HISS predicts that trigonal SrAlSi2 in #164 (lattice parameters set to LaAlSi2 values) has a calculated band-gap energy of 0.00 eV.

HISS+SOC gives monoclinic K2GaYO4 in #10 (lattice parameters set to K2GaInO4 values) a lowest optical phonon frequency at Γ (imaginary shown as negative) of 110.4 1/cm.

EAM (force field) predicts that hcp Ru in P63/mmc (-2% uniaxial strain along [1-100]) has a lowest optical phonon frequency at Γ (imaginary shown as negative) of 141.0 1/cm.

r2SCAN predicts that orthorhombic In4S4TeSe in #44 ([010], [001] shear strain component = +3%) has an avg. NN distance rNN of 2.511 Å, a shortest Se nearest-neighbour distance of 2.535 Å and a longest Se bond length in the first coordination shell of 2.535 Å.

r2SCAN predicts that LaBiSc2O6 in R3 has a directional harmonic mean hole mass ⟨1/mh*⟩⁻¹ of 6.062 mₑ.

AM05 predicts that A15 Mo3Ir (under 7.5 GPa pressure) has a N(E) within ~0.2 eV of EF of 1.060 states/eV per atom.

SOGGA11 predicts that In6AsPS4 in C2/m has a N(E) within ~0.4 eV of EF of 0.283 states/eV per atom.

PET-OMat-S (machine-learned potential) gives orthorhombic RuPt2 in #71 (remark: without LO-TO splitting) a top zone-centre optical mode of 160 1/cm.

PBEsol predicts that MgZnSi2P4 in I-4 has a volume of 19.7 Å³ per atom.

HSE06 gives SrPd3Au2 in Cmmm a volume of 19.9 Å³ per atom.

HSEsol gives tetragonal YPt3P in #99 (biaxially strained by -3% in the (001) plane) a calculated band-gap energy of 0.00 eV.

r2SCAN predicts that ZrNi2Cu in P4/mmm (on the lattice of TiNi2Cu) has an avg. NN distance rNN of 2.432 Å and a mean Zr-site bond distance (CN = 10) of 2.581 Å.

LDA predicts that monoclinic Cd3Ga3Bi3SeS2 in #8 has a N(E) within ~0.4 eV of EF of 0.051 states/eV per atom.

HSE12s gives tetragonal AlGaSe5 in #82 (under 1 GPa pressure) a calculated band-gap energy of 2.38 eV.

r2SCAN gives Rb2SiGeH6 in Pm an effective mass of electrons of 0.66 mₑ.

WC predicts that monoclinic Cu5Au in #12 (lattice parameters set to Cu5In values) has a N(E) within ~0.2 eV of EF of 0.298 states/eV per atom.

Measurements on VB2 (P6/mmm) find a density of 5.1 g/cm³ (AlB2 type, X-ray density) and a = 2.998, c = 3.056 Å (C32, V-rich). r2SCAN gives AlB2-type VB2 in P6/mmm a ρ of 5.181 g/cm^3, an avg. NN distance rNN of 1.912 Å, a unit-cell parameter a of 2.985 Å, a c lattice constant of 3.013 Å and an average distance between V and its 12 nearest neighbours of 2.289 Å.

MACE-MPA-0 (machine-learned potential) gives tetragonal ZnAl2SnN4 in #82 a formation energy of -0.74 eV atom⁻¹.

LDA gives monoclinic Hg4STeSe2 in #8 (remark: doubtful: it includes the strain energy of another functional's geometry) a formation energy of -0.15 eV atom⁻¹.

HSE06 predicts that trigonal CaZn2O3 in #157 has a calculated lowest direct band-gap energy E_dir of 3.167 eV.

PBEsol predicts that cubic Li6PO5Br in #216 (lattice parameters set to Li6PO5Cl values) (remark: without LO-TO splitting) has a top zone-centre optical mode of 1018 1/cm.

HSE06 gives hexagonal BaPtCu4 in #187 a calculated band-gap energy of 0.00 eV.

r2SCAN gives monoclinic SrCaAl2Si2O8F2 in #5 (biaxially strained by -1.5% in the (010) plane) a static dielectric constant ε0 of 8.8.

r2SCAN+rVV10 predicts that tetragonal NbSbO5 in #85 has an effective mass of electrons of 0.56 mₑ.

PBEsol gives tetragonal FeRh2Sn in #139 a N(E) within ~0.4 eV of EF of 0.827 states/eV per atom, a spin polarization ratio near the Fermi energy of -59.74 % and a max. atomic spin moment ms of 3.105 Bohr magnetons.

PBEsol predicts that monoclinic GaAl3P3As in #6 has a volume of 21.0 Å³ per atom.

r2SCAN+rVV10 gives rhombohedral CoSnO3 in #148 a volume of 11.2 Å³ per atom.

r2SCAN gives cubic Hf4GeSn3 in #215 (remark: without LO-TO splitting) a top zone-centre optical mode of 198 1/cm.

LDA gives Mg4AsPN6 in Cm a formation energy of -1.01 eV atom⁻¹.

WC predicts that orthorhombic Hf2Ti2CN in #65 has a N(E) within ~0.2 eV of EF of 0.549 states/eV per atom.

PET-MAD-S 1.6 (machine-learned potential) gives hexagonal Ti2SiN in #194 a polycrystalline shear modulus in the Voigt-Reuss-Hill approximation of 103.8 GPa, an E_VRH of 258.2 GPa, a C11 of 262.8 GPa, a C12 of 81.65 GPa, a C13 of 137.0 GPa and a C33 of 298.8 GPa.

GW (G0W0@r2SCAN) predicts that monoclinic CaTl2I4 in #12 has a calculated lowest direct band-gap energy E_dir of 4.334 eV.